Simulation summary

compound; space group; case; method; result; measured
ordered Mg₀.₇₅Cd₁.₂₅B; No. 187; -; r2SCAN; net spin moment 0.00 Bohr magnetons per atom; -
Na₅ScO₂F₄; No. 164; compare: mixture; PBEsol against the same mixture; PBEsol decomposition energy ΔE_decomp (compound minus competing-phase mixture) 5 meV per atom; -
LuFeSi; No. 62; -; r2SCAN; "largest atomic magnetic moment 2.63 μ_B; magnetization 0.00 T; absolute spin polarisation at the Fermi level 0.0 %"; -
RbMn₂TaS₄; No. 8; -; r2SCAN+rVV10; net spin moment 0.00 Bohr magnetons per atom; -
Rb2PdBr4; P4/mmm; -; r2SCAN+rVV10; E_f -1.33 eV atom⁻¹; -
KMn3O4; I-4; -; HSE06; atomic volume 13.6 Å³/atom; -
PtHg₄; No. 229; -; PBE; E_f -0.13 eV atom⁻¹; formation enthalpy = -9.1 kcal/mol
La2NiMnO6; Fm-3m; -; r2SCAN; E_f -2.81 eV atom⁻¹; -
BaLa₂SBr₄; No. 140; -; HSE06+D3; E_f -2.21 eV atom⁻¹; -
TiHg; P4/mmm; no spin; r2SCAN; "shear elastic modulus 47 GPa; E-modulus 125 GPa"; -
Lu₂OCl; No. 164; -; r2SCAN+rVV10; atomic volume 21.7 Å³/atom; -
AgMo₆S₈; No. 148; -; linear response in PBEsol; λep 0.78; -